Computed values

SbBN$_2$ (P$\bar{3}$m1, No. 164); rev-vdW-DF2; lattice parameter along the a axis 2.861 Å; unit-cell parameter c 15.84 Å
TaMoTe3Se, sheet; WC (remark: doubtful: it includes the strain energy of another functional's geometry); E$_{mix}$ (reference: TaMoTe$_4$ and TaMoSe$_4$ sheets of the same type) 17.98 meV/atom
α-diplatinum silicide, neutral Pt monovacancy, 24-atom simulation cell, Si-rich chemical potentials; PBEsol; E$_f$ 0.83 eV
ZrSnS$_4$ (P2/m, No. 10), two-dimensional (2D) nanosheet, 3L; r2SCAN+rVV10; electron affinity 6.40 eV